First-principles data

At the DFT-r2SCAN level, TiNbMo3Al3 (space group Pmm2) shows a longest distance from Mo to its first shell of neighbours of 3.382 Å.

At the r²SCAN+D3(BJ) level, Ta3MoSe8 (space group Imm2) shows a longest distance from Mo to its first shell of neighbours of 2.554 Å.

At the r²SCAN+rVV10 level, monoclinic Re2MoTe6 (space group C2/m) (pressure: 6 GPa) shows a longest distance from Mo to its first shell of neighbours of 3.353 Å and a change in volume of -10.39 %.

According to DFT-r2SCAN, orthorhombic MoNi3 (space group Pmmn) has a longest distance from Mo to its first shell of neighbours of 2.571 Å.

According to DFT-r2SCAN, monoclinic Ta2WMo6 (space group C2/m) (ε_[001] = -2%, uniaxial) has a longest distance from Mo to its first shell of neighbours of 2.804 Å and a mean transverse strain of 0.650 %.

At the r²SCAN+D3(BJ) level, WMoSSe3 (space group P21/m) (at 0.5 GPa) shows a longest distance from Mo to its first shell of neighbours of 2.535 Å and a change in volume of -1.094 %.

According to DFT-r2SCAN, wolframite-type manganese(II) molybdate (space group P2/c) has a longest distance from Mo to its first shell of neighbours of 2.175 Å.

At the DFT-r2SCAN level, TaNb2Mo3 (space group P2/m) (-1% biaxial strain in the (001) plane) shows a longest distance from Mo to its first shell of neighbours of 2.858 Å and a strain normal to the (001) plane of 1.496 %.

According to DFT-HSE06, wolframite-type nickel(II) molybdate (space group P2/c) (pressure: 5 GPa) has a longest distance from Mo to its first shell of neighbours of 2.132 Å and a change in volume of -2.812 %.

According to DFT-r2SCAN, Nb2Mo5 (space group C2/m) (+1.5% biaxial strain in the (001) plane) has a longest distance from Mo to its first shell of neighbours of 2.827 Å and a strain normal to the (001) plane of -1.114 %.

According to r²SCAN+D3(BJ), monoclinic TaMo3Se6Te2 (space group Cm) (ε_[100] = -1%, uniaxial) has a longest distance from Mo to its first shell of neighbours of 2.725 Å and a mean transverse strain of 0.128 %.

According to DFT-r2SCAN, orthorhombic W2Mo (space group Cmcm) (+2.4% (001) biaxial strain) has a longest distance from Mo to its first shell of neighbours of 2.808 Å and a strain normal to the (001) plane of -2.008 %.

At the DFT-r2SCAN level, monoclinic Nb10Mo (space group C2/m) (pressure: 6 GPa) shows a longest distance from Mo to its first shell of neighbours of 2.817 Å and a change in volume of -3.063 %.